DFT results

## ZnCaF4 (I41/a, No. 88), temperature: melting, phases: both
ab initio molecular dynamics (r²SCAN, at a learned potential's melting point) results
volume of the solid at the calculated melting point from ab initio molecular dynamics: 13.30 Å³ per atom